Relaxed structures from a DFT study of these cases:
- a 2-atom In cluster on bare InP(110)
- a single In adatom on bare InP(110)
- a 3-atom In cluster on bare InP(110)
- a 4-atom In cluster on bare InP(110)
- a 5-atom In cluster on bare InP(110)
- a 6-atom In cluster on bare InP(110)

They can include metastable forms and reference structures, such as a clean host or a free molecule. Learned potentials proposed many of the starting structures, and made any amorphous part.

A slab (In31P30, net moment 1 μB), relaxed in r2SCAN+rVV10 with the first 24 atoms held:
61
Lattice="12.4857 0 0 0 11.7716 0 0 0 27.3" pbc="T T F"
P 2.081 1.657 2.001
P 6.243 1.657 2.001
P 10.405 1.657 2.001
P 2.081 7.543 2.001
P 6.243 7.543 2.001
P 10.405 7.543 2.001
In 0 0.414 2.651
In 4.162 0.414 2.651
In 8.324 0.414 2.651
In 0 6.3 2.651
In 4.162 6.3 2.651
In 8.324 6.3 2.651
In 2.081 2.927 4.232
In 6.243 2.927 4.232
In 10.405 2.927 4.232
In 2.081 8.813 4.232
In 6.243 8.813 4.232
In 10.405 8.813 4.232
P 0 4.406 4.312
P 4.162 4.406 4.312
P 8.324 4.406 4.312
P 0 10.292 4.312
P 4.162 10.292 4.312
P 8.324 10.292 4.312
P 2.085 1.488 6.374
P 6.244 1.504 6.394
P 10.402 1.488 6.374
In 0.001 5.924 6.379
In 4.171 5.9 6.393
In 8.316 5.901 6.393
P 2.095 7.399 6.385
P 6.244 7.418 6.406
P 10.393 7.399 6.385
In 0.001 11.77 6.379
In 4.168 11.766 6.399
In 8.319 11.766 6.399
P 0 4.464 8.432
P 0 10.215 8.416
In 2.048 2.973 8.462
In 6.242 2.958 8.521
In 10.439 2.973 8.461
P 4.155 4.417 8.48
P 8.331 4.417 8.479
P 4.129 10.302 8.499
P 8.357 10.301 8.5
In 2.073 8.729 8.594
In 10.413 8.728 8.595
In 6.243 8.846 8.573
In 0.001 0.315 10.036
In 4.187 0.451 10.125
In 8.296 0.451 10.124
In 4.145 6.317 10.156
In 8.338 6.316 10.155
In 12.483 5.981 10.523
P 2.014 1.658 10.703
P 10.471 1.657 10.701
P 6.242 1.724 10.794
P 2.053 7.498 10.813
P 6.242 7.544 10.777
P 10.43 7.498 10.813
In 12.479 3.357 12.141

A slab (In31P30, net moment 1 μB), relaxed in r2SCAN+rVV10 with the first 24 atoms held:
61
Lattice="12.4857 0 0 0 11.7716 0 0 0 27.3" pbc="T T F"
P 2.081 1.657 2.001
P 6.243 1.657 2.001
P 10.405 1.657 2.001
P 2.081 7.543 2.001
P 6.243 7.543 2.001
P 10.405 7.543 2.001
In 0 0.414 2.651
In 4.162 0.414 2.651
In 8.324 0.414 2.651
In 0 6.3 2.651
In 4.162 6.3 2.651
In 8.324 6.3 2.651
In 2.081 2.927 4.232
In 6.243 2.927 4.232
In 10.405 2.927 4.232
In 2.081 8.813 4.232
In 6.243 8.813 4.232
In 10.405 8.813 4.232
P 0 4.406 4.312
P 4.162 4.406 4.312
P 8.324 4.406 4.312
P 0 10.292 4.312
P 4.162 10.292 4.312
P 8.324 10.292 4.312
In 4.165 -0.001 6.38
P 2.081 1.487 6.377
P 6.25 1.487 6.377
P 10.409 1.504 6.398
In 4.165 5.924 6.38
In 8.335 5.9 6.396
In 12.481 5.9 6.396
P 2.072 7.398 6.388
P 6.26 7.399 6.388
P 10.408 7.417 6.41
In 8.333 11.765 6.402
In 12.484 11.764 6.403
P 4.162 4.466 8.438
P 4.162 10.212 8.417
In 2.115 2.973 8.466
In 6.208 2.973 8.466
In 10.405 2.96 8.527
P 0.008 4.419 8.486
P 8.316 4.419 8.487
P 0.035 10.299 8.506
P 8.29 10.305 8.506
In 2.091 8.723 8.602
In 6.236 8.728 8.6
In 10.404 8.846 8.577
In 4.157 0.308 10.043
In 12.452 0.449 10.131
In 8.35 0.454 10.133
In 0.012 6.318 10.167
In 8.307 6.318 10.166
In 4.161 5.983 10.534
P 2.146 1.654 10.707
P 6.169 1.656 10.709
P 10.403 1.727 10.803
P 2.106 7.498 10.825
P 6.216 7.501 10.824
P 10.403 7.548 10.787
In 4.165 3.351 12.108

A slab (In31P30, net moment 1 μB), relaxed in PBEsol with the first 24 atoms held:
61
Lattice="12.4857 0 0 0 11.7716 0 0 0 27.3" pbc="T T F"
P 2.081 1.657 2.001
P 6.243 1.657 2.001
P 10.405 1.657 2.001
P 2.081 7.543 2.001
P 6.243 7.543 2.001
P 10.405 7.543 2.001
In 0 0.414 2.651
In 4.162 0.414 2.651
In 8.324 0.414 2.651
In 0 6.3 2.651
In 4.162 6.3 2.651
In 8.324 6.3 2.651
In 2.081 2.927 4.232
In 6.243 2.927 4.232
In 10.405 2.927 4.232
In 2.081 8.813 4.232
In 6.243 8.813 4.232
In 10.405 8.813 4.232
P 0 4.406 4.312
P 4.162 4.406 4.312
P 8.324 4.406 4.312
P 0 10.292 4.312
P 4.162 10.292 4.312
P 8.324 10.292 4.312
In 4.162 0.006 6.371
In 8.331 0.003 6.391
In 12.48 0.002 6.392
P 2.078 1.49 6.37
P 6.246 1.49 6.37
P 10.405 1.509 6.39
In 4.162 5.929 6.372
In 8.333 5.906 6.387
In 12.477 5.906 6.387
P 2.068 7.399 6.382
P 6.256 7.399 6.382
P 10.405 7.42 6.403
P 4.162 4.468 8.432
P 4.162 10.203 8.395
In 2.113 2.974 8.453
In 6.212 2.974 8.453
In 10.405 2.964 8.511
P 0.009 4.42 8.471
P 8.316 4.42 8.471
P 0.033 10.304 8.487
P 8.291 10.304 8.486
In 2.083 8.73 8.584
In 6.242 8.731 8.584
In 10.405 8.852 8.562
In 4.162 0.31 10.002
In 8.36 0.475 10.086
In 12.449 0.474 10.086
In 0.012 6.331 10.128
In 8.313 6.331 10.128
In 4.163 6.029 10.485
P 2.155 1.652 10.69
P 6.169 1.652 10.691
P 10.405 1.744 10.789
P 2.1 7.513 10.811
P 6.225 7.513 10.811
P 10.405 7.555 10.768
In 4.162 3.353 11.967

A slab (In31P30, net moment 1 μB), relaxed in rev-vdW-DF2 with the first 24 atoms held:
61
Lattice="12.4857 0 0 0 11.7716 0 0 0 27.3" pbc="T T F"
P 2.081 1.657 2.001
P 6.243 1.657 2.001
P 10.405 1.657 2.001
P 2.081 7.543 2.001
P 6.243 7.543 2.001
P 10.405 7.543 2.001
In 0 0.414 2.651
In 4.162 0.414 2.651
In 8.324 0.414 2.651
In 0 6.3 2.651
In 4.162 6.3 2.651
In 8.324 6.3 2.651
In 2.081 2.927 4.232
In 6.243 2.927 4.232
In 10.405 2.927 4.232
In 2.081 8.813 4.232
In 6.243 8.813 4.232
In 10.405 8.813 4.232
P 0 4.406 4.312
P 4.162 4.406 4.312
P 8.324 4.406 4.312
P 0 10.292 4.312
P 4.162 10.292 4.312
P 8.324 10.292 4.312
P 2.078 1.502 6.41
P 6.246 1.502 6.41
P 10.405 1.518 6.428
In 4.162 5.907 6.417
In 8.332 5.89 6.428
In 12.478 5.89 6.428
P 2.069 7.401 6.416
P 6.255 7.402 6.416
P 10.405 7.421 6.436
In 4.162 11.77 6.408
In 8.329 11.765 6.429
In 12.481 11.765 6.43
In 2.119 2.954 8.544
In 6.205 2.954 8.544
P 0.011 4.424 8.549
P 8.314 4.424 8.548
P 4.162 4.479 8.523
P 4.162 10.206 8.459
P 0.033 10.302 8.549
P 8.291 10.302 8.549
In 10.405 2.945 8.595
In 10.405 8.83 8.634
In 2.085 8.708 8.657
In 6.24 8.708 8.656
In 4.163 0.283 10.135
In 8.36 0.435 10.228
In 12.45 0.435 10.228
In 0.013 6.315 10.27
In 8.312 6.315 10.27
In 4.163 6.009 10.629
P 2.152 1.651 10.818
P 6.173 1.653 10.819
P 10.405 1.747 10.917
P 2.103 7.542 10.938
P 6.221 7.543 10.938
P 10.405 7.581 10.9
In 4.162 3.346 12.285

A slab (In32P30), relaxed in r2SCAN+rVV10 with the first 24 atoms held:
62
Lattice="12.4857 0 0 0 11.7716 0 0 0 27.3" pbc="T T F"
P 2.081 1.657 2.001
P 6.243 1.657 2.001
P 10.405 1.657 2.001
P 2.081 7.543 2.001
P 6.243 7.543 2.001
P 10.405 7.543 2.001
In 0 0.414 2.651
In 4.162 0.414 2.651
In 8.324 0.414 2.651
In 0 6.3 2.651
In 4.162 6.3 2.651
In 8.324 6.3 2.651
In 2.081 2.927 4.232
In 6.243 2.927 4.232
In 10.405 2.927 4.232
In 2.081 8.813 4.232
In 6.243 8.813 4.232
In 10.405 8.813 4.232
P 0 4.406 4.312
P 4.162 4.406 4.312
P 8.324 4.406 4.312
P 0 10.292 4.312
P 4.162 10.292 4.312
P 8.324 10.292 4.312
P 2.095 1.471 6.367
P 6.259 1.5 6.401
P 10.4 1.484 6.375
In 4.179 5.903 6.401
In 8.313 5.904 6.399
In 12.477 5.924 6.384
P 2.095 7.388 6.368
P 6.246 7.424 6.413
P 10.392 7.407 6.398
In 8.326 11.746 6.415
In 4.188 11.757 6.406
In 12.482 11.765 6.384
In 2.051 2.998 8.41
In 10.44 3.006 8.43
P 12.484 4.482 8.445
P 0.01 10.22 8.431
In 6.221 2.967 8.523
P 8.319 4.423 8.49
P 4.156 4.457 8.495
P 4.135 10.295 8.509
P 8.362 10.264 8.517
In 2.085 8.702 8.571
In 10.439 8.699 8.639
In 6.231 8.806 8.612
In 12.476 0.343 10.026
In 4.198 0.437 10.139
In 8.262 0.414 10.128
In 8.342 6.297 10.202
In 4.168 6.222 10.385
In 12.478 5.876 10.639
P 2.033 1.676 10.68
P 10.432 1.662 10.66
P 6.242 1.725 10.805
P 2.027 7.515 10.776
P 6.262 7.538 10.837
P 10.453 7.449 10.862
In 2.274 4.406 11.884
In 12.063 2.889 12.674

A slab (In32P30), relaxed in r2SCAN+rVV10 with the first 24 atoms held:
62
Lattice="12.4857 0 0 0 11.7716 0 0 0 27.3" pbc="T T F"
P 2.081 1.657 2.001
P 6.243 1.657 2.001
P 10.405 1.657 2.001
P 2.081 7.543 2.001
P 6.243 7.543 2.001
P 10.405 7.543 2.001
In 0 0.414 2.651
In 4.162 0.414 2.651
In 8.324 0.414 2.651
In 0 6.3 2.651
In 4.162 6.3 2.651
In 8.324 6.3 2.651
In 2.081 2.927 4.232
In 6.243 2.927 4.232
In 10.405 2.927 4.232
In 2.081 8.813 4.232
In 6.243 8.813 4.232
In 10.405 8.813 4.232
P 0 4.406 4.312
P 4.162 4.406 4.312
P 8.324 4.406 4.312
P 0 10.292 4.312
P 4.162 10.292 4.312
P 8.324 10.292 4.312
In 8.341 0.005 6.401
In 12.474 0.005 6.401
In 4.164 0.056 6.363
P 2.059 1.51 6.381
P 6.272 1.509 6.38
P 10.409 1.535 6.416
In 0 5.873 6.411
In 4.164 5.891 6.381
In 8.331 5.874 6.41
P 2.08 7.375 6.382
P 6.251 7.375 6.382
P 10.41 7.385 6.397
P 4.163 4.283 8.362
P 4.163 10.398 8.425
P 0.042 4.416 8.522
P 8.284 4.419 8.521
In 10.404 8.833 8.529
In 2.148 8.879 8.457
In 6.175 8.879 8.458
P 0.01 10.291 8.491
P 8.314 10.293 8.492
In 2.086 2.816 8.602
In 6.241 2.819 8.601
In 10.405 2.965 8.59
In 4.159 5.982 10.14
In 0.014 0.421 10.168
In 8.304 0.423 10.169
In 8.328 6.334 10.166
In 12.476 6.334 10.164
In 4.162 0.072 10.571
P 2.193 7.549 10.678
P 6.128 7.55 10.682
P 2.106 1.602 10.83
P 6.213 1.608 10.83
P 10.403 1.651 10.791
P 10.403 7.604 10.81
In 4.157 9.388 12.141
In 4.165 6.611 13.009

A slab (In32P30), relaxed in r2SCAN+rVV10 with the first 24 atoms held:
62
Lattice="12.4857 0 0 0 11.7716 0 0 0 27.3" pbc="T T F"
P 2.081 1.657 2.001
P 6.243 1.657 2.001
P 10.405 1.657 2.001
P 2.081 7.543 2.001
P 6.243 7.543 2.001
P 10.405 7.543 2.001
In 0 0.414 2.651
In 4.162 0.414 2.651
In 8.324 0.414 2.651
In 0 6.3 2.651
In 4.162 6.3 2.651
In 8.324 6.3 2.651
In 2.081 2.927 4.232
In 6.243 2.927 4.232
In 10.405 2.927 4.232
In 2.081 8.813 4.232
In 6.243 8.813 4.232
In 10.405 8.813 4.232
P 0 4.406 4.312
P 4.162 4.406 4.312
P 8.324 4.406 4.312
P 0 10.292 4.312
P 4.162 10.292 4.312
P 8.324 10.292 4.312
P 2.087 1.436 6.335
In 4.215 -0.001 6.387
P 6.275 1.509 6.397
P 10.386 1.51 6.399
In 4.184 5.91 6.4
In 8.326 5.898 6.404
In 12.47 5.91 6.4
P 2.085 7.385 6.362
P 6.253 7.41 6.405
P 10.401 7.409 6.405
In 8.329 11.734 6.425
In 12.444 11.77 6.387
In 2.085 2.957 8.353
In 2.083 8.852 8.45
In 6.232 2.968 8.528
In 10.417 2.968 8.528
P 0.013 4.435 8.458
P 4.153 4.442 8.463
P 8.325 4.432 8.499
P 8.322 10.234 8.517
P 4.188 10.299 8.48
P 12.461 10.293 8.477
In 6.221 8.722 8.637
In 10.424 8.725 8.635
In 4.279 0.428 10.106
In 8.329 0.406 10.109
In 12.376 0.427 10.101
In 8.32 6.281 10.241
In 0.014 5.989 10.516
In 4.138 5.983 10.53
P 2.084 1.611 10.615
P 2.075 7.538 10.571
P 6.287 1.711 10.793
P 10.371 1.714 10.793
P 6.196 7.454 10.858
P 10.444 7.458 10.856
In 2.068 4.079 11.687
In 2.091 6.739 13.178

A slab (In32P30), relaxed in r2SCAN+rVV10 with the first 24 atoms held:
62
Lattice="12.4857 0 0 0 11.7716 0 0 0 27.3" pbc="T T F"
P 2.081 1.657 2.001
P 6.243 1.657 2.001
P 10.405 1.657 2.001
P 2.081 7.543 2.001
P 6.243 7.543 2.001
P 10.405 7.543 2.001
In 0 0.414 2.651
In 4.162 0.414 2.651
In 8.324 0.414 2.651
In 0 6.3 2.651
In 4.162 6.3 2.651
In 8.324 6.3 2.651
In 2.081 2.927 4.232
In 6.243 2.927 4.232
In 10.405 2.927 4.232
In 2.081 8.813 4.232
In 6.243 8.813 4.232
In 10.405 8.813 4.232
P 0 4.406 4.312
P 4.162 4.406 4.312
P 8.324 4.406 4.312
P 0 10.292 4.312
P 4.162 10.292 4.312
P 8.324 10.292 4.312
In 0.011 0.02 6.399
In 4.146 0.019 6.4
In 8.335 0.039 6.384
P 2.081 1.536 6.413
P 6.234 1.503 6.367
P 10.42 1.522 6.4
In 0.005 5.859 6.417
In 4.14 5.871 6.405
In 8.338 5.88 6.383
P 2.073 7.386 6.401
P 6.237 7.351 6.364
P 10.418 7.371 6.376
P 8.316 4.337 8.43
In 6.271 8.885 8.398
In 10.368 8.895 8.432
P 8.323 10.371 8.448
P 4.188 4.404 8.505
P 12.451 4.373 8.517
In 2.106 8.857 8.52
P 0.007 10.308 8.487
P 4.171 10.343 8.489
In 6.239 2.818 8.569
In 10.372 2.812 8.643
In 2.095 2.911 8.616
In 8.339 6.229 10.025
In 0.069 6.3 10.12
In 4.117 6.318 10.133
In 12.471 0.408 10.204
In 4.167 0.31 10.415
In 8.306 0.009 10.635
P 10.383 7.542 10.661
P 6.289 7.553 10.667
P 2.069 1.64 10.836
P 6.287 1.646 10.777
P 2.085 7.616 10.804
P 10.353 1.55 10.862
In 6.038 10.223 11.849
In 8.774 8.78 12.667

A slab (In32P30), relaxed in PBEsol with the first 24 atoms held:
62
Lattice="12.4857 0 0 0 11.7716 0 0 0 27.3" pbc="T T F"
P 2.081 1.657 2.001
P 6.243 1.657 2.001
P 10.405 1.657 2.001
P 2.081 7.543 2.001
P 6.243 7.543 2.001
P 10.405 7.543 2.001
In 0 0.414 2.651
In 4.162 0.414 2.651
In 8.324 0.414 2.651
In 0 6.3 2.651
In 4.162 6.3 2.651
In 8.324 6.3 2.651
In 2.081 2.927 4.232
In 6.243 2.927 4.232
In 10.405 2.927 4.232
In 2.081 8.813 4.232
In 6.243 8.813 4.232
In 10.405 8.813 4.232
P 0 4.406 4.312
P 4.162 4.406 4.312
P 8.324 4.406 4.312
P 0 10.292 4.312
P 4.162 10.292 4.312
P 8.324 10.292 4.312
P 2.078 1.437 6.328
In 4.207 0.009 6.378
In 12.436 0.009 6.378
P 6.263 1.518 6.393
P 10.378 1.517 6.393
In 4.184 5.913 6.39
In 8.324 5.904 6.393
In 12.462 5.912 6.391
P 2.079 7.374 6.351
P 6.25 7.409 6.399
P 10.395 7.409 6.399
In 8.322 11.75 6.413
In 2.08 2.959 8.346
In 2.081 8.85 8.422
In 6.227 2.978 8.517
In 10.421 2.977 8.518
P 4.146 4.448 8.456
P 8.323 4.431 8.48
P 0.016 4.451 8.46
P 8.324 10.24 8.491
P 4.188 10.286 8.453
P 12.46 10.289 8.455
In 6.23 8.732 8.618
In 10.417 8.732 8.619
In 4.28 0.435 10.058
In 8.322 0.424 10.063
In 12.366 0.434 10.06
In 8.324 6.296 10.198
In 0.026 6.039 10.486
In 4.138 6.03 10.488
P 2.079 1.599 10.589
P 2.083 7.583 10.576
P 6.281 1.718 10.77
P 10.363 1.716 10.77
P 6.208 7.471 10.839
P 10.439 7.471 10.841
In 2.079 4.073 11.597
In 2.095 6.641 13.134

A slab (In32P30), relaxed in rev-vdW-DF2 with the first 24 atoms held:
62
Lattice="12.4857 0 0 0 11.7716 0 0 0 27.3" pbc="T T F"
P 2.081 1.657 2.001
P 6.243 1.657 2.001
P 10.405 1.657 2.001
P 2.081 7.543 2.001
P 6.243 7.543 2.001
P 10.405 7.543 2.001
In 0 0.414 2.651
In 4.162 0.414 2.651
In 8.324 0.414 2.651
In 0 6.3 2.651
In 4.162 6.3 2.651
In 8.324 6.3 2.651
In 2.081 2.927 4.232
In 6.243 2.927 4.232
In 10.405 2.927 4.232
In 2.081 8.813 4.232
In 6.243 8.813 4.232
In 10.405 8.813 4.232
P 0 4.406 4.312
P 4.162 4.406 4.312
P 8.324 4.406 4.312
P 0 10.292 4.312
P 4.162 10.292 4.312
P 8.324 10.292 4.312
In 4.209 -0.001 6.415
P 2.08 1.45 6.368
P 6.266 1.526 6.431
P 10.381 1.526 6.431
In 4.186 5.893 6.435
In 8.324 5.887 6.434
In 12.463 5.893 6.435
P 2.081 7.377 6.383
P 6.252 7.412 6.432
P 10.396 7.413 6.433
In 12.439 11.77 6.415
In 8.324 11.739 6.451
In 2.082 2.947 8.43
P 0.016 4.459 8.546
P 4.146 4.459 8.545
In 2.082 8.823 8.497
P 4.189 10.285 8.516
P 12.459 10.284 8.516
In 6.224 2.96 8.598
In 10.424 2.96 8.599
P 8.324 4.437 8.561
P 8.324 10.242 8.558
In 6.229 8.709 8.691
In 10.418 8.71 8.691
In 4.287 0.394 10.199
In 8.324 0.397 10.203
In 12.362 0.393 10.198
In 8.323 6.279 10.343
In 0.022 6.018 10.63
In 4.139 6.011 10.636
P 2.081 1.586 10.705
P 2.081 7.609 10.707
P 6.28 1.728 10.903
P 10.368 1.727 10.903
P 6.203 7.5 10.967
P 10.443 7.501 10.967
In 2.076 4.064 11.815
In 2.096 6.758 13.334

A slab (In33P30, net moment 1 μB), relaxed in r2SCAN+rVV10 with the first 24 atoms held:
63
Lattice="12.4857 0 0 0 11.7716 0 0 0 27.3" pbc="T T F"
P 2.081 1.657 2.001
P 6.243 1.657 2.001
P 10.405 1.657 2.001
P 2.081 7.543 2.001
P 6.243 7.543 2.001
P 10.405 7.543 2.001
In 0 0.414 2.651
In 4.162 0.414 2.651
In 8.324 0.414 2.651
In 0 6.3 2.651
In 4.162 6.3 2.651
In 8.324 6.3 2.651
In 2.081 2.927 4.232
In 6.243 2.927 4.232
In 10.405 2.927 4.232
In 2.081 8.813 4.232
In 6.243 8.813 4.232
In 10.405 8.813 4.232
P 0 4.406 4.312
P 4.162 4.406 4.312
P 8.324 4.406 4.312
P 0 10.292 4.312
P 4.162 10.292 4.312
P 8.324 10.292 4.312
P 6.225 1.442 6.335
In 8.365 0.035 6.373
P 2.057 1.526 6.415
P 10.446 1.507 6.393
In 0.007 5.877 6.419
In 4.138 5.893 6.407
In 8.338 5.904 6.389
P 2.075 7.404 6.413
P 6.236 7.368 6.356
P 10.418 7.382 6.377
In 0.012 11.737 6.429
In 4.109 11.769 6.398
In 6.243 2.9 8.4
P 8.318 4.369 8.396
In 6.297 8.868 8.408
P 8.349 10.359 8.44
P 4.185 4.445 8.485
P 12.436 4.438 8.543
In 10.358 8.781 8.52
P 0.01 10.239 8.529
P 4.174 10.309 8.506
In 10.368 2.868 8.582
In 2.08 2.998 8.554
In 2.127 8.757 8.618
In 12.476 0.41 10.145
In 4.082 0.452 10.147
In 0.046 6.33 10.245
In 8.445 0.07 10.548
In 8.299 5.799 10.489
In 4.203 6.017 10.569
P 6.347 7.56 10.582
P 6.29 1.588 10.664
P 10.272 7.431 10.723
P 10.414 1.649 10.834
P 2.045 1.71 10.797
P 2.152 7.52 10.878
In 6.16 4.063 11.704
In 8.308 9.149 11.926
In 6.88 6.655 13.239

A slab (In33P30, net moment 1 μB), relaxed in PBEsol with the first 24 atoms held:
63
Lattice="12.4857 0 0 0 11.7716 0 0 0 27.3" pbc="T T F"
P 2.081 1.657 2.001
P 6.243 1.657 2.001
P 10.405 1.657 2.001
P 2.081 7.543 2.001
P 6.243 7.543 2.001
P 10.405 7.543 2.001
In 0 0.414 2.651
In 4.162 0.414 2.651
In 8.324 0.414 2.651
In 0 6.3 2.651
In 4.162 6.3 2.651
In 8.324 6.3 2.651
In 2.081 2.927 4.232
In 6.243 2.927 4.232
In 10.405 2.927 4.232
In 2.081 8.813 4.232
In 6.243 8.813 4.232
In 10.405 8.813 4.232
P 0 4.406 4.312
P 4.162 4.406 4.312
P 8.324 4.406 4.312
P 0 10.292 4.312
P 4.162 10.292 4.312
P 8.324 10.292 4.312
P 6.226 1.446 6.331
P 6.235 7.365 6.347
In 4.11 0.005 6.389
In 8.364 0.042 6.364
P 2.057 1.531 6.407
P 10.446 1.51 6.387
In 0.008 5.885 6.409
In 4.135 5.898 6.398
In 8.341 5.911 6.378
P 2.075 7.408 6.407
P 10.419 7.386 6.372
In 0.013 11.746 6.418
In 6.24 2.906 8.393
P 8.319 4.369 8.379
In 6.299 8.875 8.385
P 8.353 10.361 8.431
In 2.08 3.003 8.537
P 4.183 4.448 8.473
P 12.436 4.439 8.524
In 10.364 8.785 8.512
P 0.01 10.244 8.509
P 4.176 10.31 8.489
In 10.37 2.873 8.568
In 2.126 8.767 8.602
In 12.477 0.424 10.106
In 4.08 0.469 10.11
In 0.051 6.349 10.2
In 8.305 5.824 10.446
In 8.446 0.092 10.519
In 4.201 6.042 10.533
P 6.346 7.566 10.557
P 6.287 1.598 10.651
P 10.277 7.438 10.714
P 2.042 1.719 10.775
P 10.42 1.659 10.819
P 2.15 7.536 10.86
In 6.17 4.083 11.651
In 8.311 9.152 11.853
In 6.888 6.648 13.177

A slab (In33P30, net moment 1 μB), relaxed in rev-vdW-DF2 with the first 24 atoms held:
63
Lattice="12.4857 0 0 0 11.7716 0 0 0 27.3" pbc="T T F"
P 2.081 1.657 2.001
P 6.243 1.657 2.001
P 10.405 1.657 2.001
P 2.081 7.543 2.001
P 6.243 7.543 2.001
P 10.405 7.543 2.001
In 0 0.414 2.651
In 4.162 0.414 2.651
In 8.324 0.414 2.651
In 0 6.3 2.651
In 4.162 6.3 2.651
In 8.324 6.3 2.651
In 2.081 2.927 4.232
In 6.243 2.927 4.232
In 10.405 2.927 4.232
In 2.081 8.813 4.232
In 6.243 8.813 4.232
In 10.405 8.813 4.232
P 0 4.406 4.312
P 4.162 4.406 4.312
P 8.324 4.406 4.312
P 0 10.292 4.312
P 4.162 10.292 4.312
P 8.324 10.292 4.312
In 8.363 0.026 6.406
P 2.058 1.536 6.444
P 6.226 1.452 6.365
P 10.444 1.518 6.424
In 0.008 5.873 6.447
In 4.136 5.883 6.44
In 8.341 5.894 6.42
P 2.074 7.413 6.44
P 6.237 7.373 6.385
P 10.418 7.392 6.407
In 4.11 11.762 6.428
In 0.012 11.734 6.457
In 6.235 2.895 8.464
P 8.312 4.383 8.468
In 6.31 8.846 8.476
P 8.357 10.368 8.511
In 10.366 2.865 8.639
In 2.086 2.987 8.613
P 12.439 4.442 8.593
P 4.184 4.463 8.557
In 10.36 8.765 8.589
P 0.008 10.248 8.581
P 4.176 10.297 8.551
In 2.121 8.744 8.675
In 4.066 0.423 10.241
In 12.478 0.409 10.24
In 0.054 6.318 10.344
In 8.468 0.092 10.633
In 8.295 5.798 10.595
P 6.285 1.573 10.741
In 4.19 6.026 10.677
P 6.34 7.588 10.709
P 10.273 7.44 10.83
P 2.047 1.737 10.905
P 10.427 1.7 10.943
P 2.147 7.564 10.991
In 6.149 4.042 11.828
In 8.322 9.182 12.058
In 6.875 6.648 13.392

A slab (In34P30), relaxed in r2SCAN+rVV10 with the first 24 atoms held:
64
Lattice="12.4857 0 0 0 11.7716 0 0 0 27.3" pbc="T T F"
P 2.081 1.657 2.001
P 6.243 1.657 2.001
P 10.405 1.657 2.001
P 2.081 7.543 2.001
P 6.243 7.543 2.001
P 10.405 7.543 2.001
In 0 0.414 2.651
In 4.162 0.414 2.651
In 8.324 0.414 2.651
In 0 6.3 2.651
In 4.162 6.3 2.651
In 8.324 6.3 2.651
In 2.081 2.927 4.232
In 6.243 2.927 4.232
In 10.405 2.927 4.232
In 2.081 8.813 4.232
In 6.243 8.813 4.232
In 10.405 8.813 4.232
P 0 4.406 4.312
P 4.162 4.406 4.312
P 8.324 4.406 4.312
P 0 10.292 4.312
P 4.162 10.292 4.312
P 8.324 10.292 4.312
P 2.058 1.444 6.326
In 4.185 0.027 6.376
P 6.284 1.482 6.37
P 10.406 1.53 6.421
In 4.173 5.922 6.376
In 8.334 5.872 6.419
In 12.474 5.883 6.425
P 2.07 7.377 6.357
P 6.267 7.392 6.388
P 10.402 7.403 6.424
In 8.355 11.745 6.43
In 12.444 11.753 6.405
In 2.111 2.85 8.425
P 4.155 4.354 8.352
In 2.138 8.836 8.444
P 4.154 10.383 8.446
In 6.183 2.852 8.529
P 0.067 4.442 8.532
P 8.284 4.378 8.514
In 6.174 8.858 8.493
P 0.005 10.29 8.509
In 10.438 2.991 8.563
In 10.424 8.776 8.623
P 8.321 10.295 8.564
In 12.4 0.432 10.15
In 8.322 0.464 10.204
In 8.381 6.271 10.185
In 4.081 5.718 10.471
In 0.082 6.129 10.516
P 6.14 7.386 10.605
P 2.24 7.538 10.601
P 2.131 1.527 10.665
In 4.167 11.578 10.739
P 6.115 1.576 10.776
P 10.387 1.736 10.833
P 10.447 7.504 10.873
In 1.864 3.968 11.796
In 4.023 8.948 12.205
In 4.881 3.243 12.749
In 5.383 6.424 13.161

A slab (In34P30), relaxed in r2SCAN+rVV10 with the first 24 atoms held:
64
Lattice="12.4857 0 0 0 11.7716 0 0 0 27.3" pbc="T T F"
P 2.081 1.657 2.001
P 6.243 1.657 2.001
P 10.405 1.657 2.001
P 2.081 7.543 2.001
P 6.243 7.543 2.001
P 10.405 7.543 2.001
In 0 0.414 2.651
In 4.162 0.414 2.651
In 8.324 0.414 2.651
In 0 6.3 2.651
In 4.162 6.3 2.651
In 8.324 6.3 2.651
In 2.081 2.927 4.232
In 6.243 2.927 4.232
In 10.405 2.927 4.232
In 2.081 8.813 4.232
In 6.243 8.813 4.232
In 10.405 8.813 4.232
P 0 4.406 4.312
P 4.162 4.406 4.312
P 8.324 4.406 4.312
P 0 10.292 4.312
P 4.162 10.292 4.312
P 8.324 10.292 4.312
P 2.07 1.45 6.346
In 4.183 0.009 6.391
P 6.275 1.478 6.361
P 10.393 1.509 6.41
In 4.165 5.924 6.379
In 8.341 5.886 6.411
In 12.471 5.898 6.399
P 2.069 7.39 6.378
P 6.263 7.385 6.374
P 10.406 7.419 6.42
In 8.341 11.734 6.429
In 12.456 11.755 6.412
In 2.129 2.873 8.442
P 4.151 4.398 8.384
In 6.188 2.901 8.479
In 10.402 2.988 8.533
P 0.031 4.404 8.453
P 8.279 4.43 8.524
In 2.158 8.836 8.488
In 6.17 8.766 8.529
P 0.035 10.312 8.536
P 4.185 10.354 8.463
In 10.435 8.809 8.608
P 8.304 10.269 8.553
In 8.388 0.444 10.164
In 12.467 0.465 10.181
In 8.342 6.341 10.201
In 0.003 6.114 10.375
In 4.142 5.684 10.574
P 2.204 1.577 10.707
P 6.186 1.569 10.665
P 6.096 7.402 10.718
P 2.184 7.471 10.652
In 4.25 11.566 10.75
P 10.42 1.75 10.817
P 10.446 7.531 10.848
In 1.745 4.073 11.784
In 4.253 9.002 12.222
In 4.701 2.851 12.606
In 2.782 6.626 13.33
